{"compound": "adsorbed W(CH3) on tetragonal WSi2(112) (Si termination, Si precoverage 14.5 nm⁻²)", "system": "A = 1.24 nm²", "method": "r²SCAN+rVV10//rev-vdW-DF2", "remark": "the same calculation in rev-vdW-DF2 missed its lab check on clean surfaces; the surface itself rearranges; the search may have missed a lower arrangement of the layer", "formation energy, ΔE_form, using solid W, CH4 gas and H2 gas as references [eV]": 1.06, "change in adsorption energy relative to the clean surface (positive = weaker binding) [eV]": 0.10}